| Compound | Symmetry | Theory | Calculated VBM–CBM gap [eV] |
|---|---|---|---|
| Zr$_{5}$SiN$_{8}$ | I-4, tetragonal | DFT-PBE | 1.53 |